r²SCAN+rVV10 shifted to the HSE06 gap gives C₁₂H₁₀Cl₂HgN₂ in P1̄ a refractive index at 589 nm (at 32° from a) of 1.71, a refractive index at 589 nm (at 15° from b) of 2.01 and a refractive index at 589 nm (at 31° from c) of 2.50.
r²SCAN+rVV10 shifted to the HSE06 gap gives Pd(AsF₆)₂ in P1̄ a refractive index at 589 nm (at 28° from c) of 1.50, a refractive index at 589 nm (at 30° from a) of 1.57 and a refractive index at 589 nm (at 56° from b) of 1.60.
r²SCAN+rVV10 shifted to the HSE06 gap predicts that KPbAs in P63mc has a refractive index at 589 nm (across c) of 4.37 and a refractive index at 589 nm (along c) of 3.17.
r²SCAN+U shifted to the HSE06 gap predicts that LaBi₃Mn₈O₂₀ in Pm has a refractive index at 589 nm (at 3° from a) of 2.51, a refractive index at 589 nm (nearly perpendicular to the ab plane) of 2.66 and a refractive index at 589 nm (along b) of 2.69.